First-principles data

formula & space group & functional & remark & ΔH$_{f}$ [eV atom⁻¹] \\
\hline
NiCaSi$_{3}$ & I4mm & optB86b-vdW & - & -0.5 \\
Pt$_{2}$NbMg & P4/mmm & SCAN+rVV10 & - & -1.0 \\
TaMo8 & I4/mmm & DFT-PBEsol & - & -0.1 \\
Al$_{6}$PAs$_{5}$ & P-4m2 & r2SCAN+D3(BJ)-ATM & - & -0.6 \\
LiFeBa$_{2}$ & R3m & SCAN+rVV10 & doubtful: it includes the strain energy of another functional's geometry & 0.4 \\
Ga3AlP2Sb2 & Cmm2 & SevenNet-0 (machine-learned potential) & - & -0.3 \\
WCu4Al & Cmmm & hybrid DFT (HSE06) & doubtful: it includes the strain energy of another functional's geometry & 0.2 \\
Mo$_{3}$WS$_{6}$Te$_{2}$ & P3m1 & hybrid DFT (HSE06) & doubtful: it includes the strain energy of another functional's geometry & -0.7 \\
AlCu$_{2}$La & P6$_{3}$/mmc & WC & - & -0.3 \\
ScVO4 & Cmcm & DFT (r2SCAN) & - & -3.2 \\
B$_{2}$NP & Pmn2$_{1}$ & DFT-PBEsol & - & -0.4 \\
Zr$_{4}$Nb$_{2}$B$_{3}$C & C2 & WC & - & -0.5 \\